Simulation summary

compound & space group & system & method & remark & result \\
\hline
Pr8RhV4O20(AsO4)3 & I-42m & - & r²SCAN & 4f moments left out & net magnetic moment μ 0.00 Bohr magnetons per atom \\
LaY3Hf2Ta2N10 & Pm & - & r²SCAN & - & cell volume per atom 13.2 Å³ per atom \\
TiCoGe2 & Pbam & - & r²SCAN & the magnetic order is undecided & maximum local moment m_max 0.34 μB; μ_0M_s 0.00 T; absolute spin polarisation at the Fermi level 0.00 %; E(lowest non-FM order) − E(FM) -1 meV per magnetic atom \\
Cs2PrTe2I & P-3m1 & - & r2SCAN+rVV10, without spin-orbit coupling, averaged at 300 K, over all directions & - & direction-averaged hole mass 0.74 m0 \\
OsBeSi & Fdd2 & - & r²SCAN & - & net magnetic moment μ 0.00 Bohr magnetons per atom \\
PbSc3Ti4NbO16 & P-1 & - & r²SCAN & - & mass per unit volume 4.46 g cm⁻³; energy above the lowest-energy combination of other phases 50 meV/atom; E_coh per atom 6.66 eV/atom \\
Hf3ZnC2 & P63/mmc & - & r²SCAN & - & enthalpy of formation -0.80 eV/atom \\
intermetallic Eu2Co17 & R-3m & - & r²SCAN & - & bulk elastic modulus 141 GPa \\
LiAl7As6S2 & P-4m2 & - & r2SCAN+rVV10 & - & cell volume per atom 21.9 Å³ per atom \\
calcium cobalt silicide (CaCoSi2) & Cmcm & - & r²SCAN & - & enthalpy of formation -0.49 eV/atom \\
CaInN & P4/nmm & (110) surface & r²SCAN & - & workfunction 3.46 eV \\
Dy3Co11B4 & P6/mmm & (0001) surface & PET-MAD, on structures that it relaxed and DFT didn't & on the Co side of (0001), next to Co & activation energy for NH3* dissociation (ML potential energies and geometries) 0.56 eV; MLIP transition-state energy for NH3 dissociation on MLIP-relaxed structures -0.63 eV; NH3 dissociation final-state energy EFS (adjacent fragments, ML potential energies and geometries) -2.10 eV \\